Computed values

CoSBr in C2/m, no. 12, freestanding sheet, 2 monolayers by HSE06 => calculated E$_g$^dir 2.258 eV
CoPt$_2$Cu$_2$ in R3m, no. 160 by r²SCAN => calculated band gap 0.00 eV
Ta3W3Mo2 in Amm2 by r²SCAN => density of states within about 0.4 eV of the Fermi energy 0.573 states/eV per atom
LiNbO3-type zinc metatitanate, gadolinium incorporated on the titanium sublattice, 1 out of 8 by PBEsol => net spin magnetisation per cell 6.048 Bohr magnetons, highest spin moment of any atom 6.656 Bohr magnetons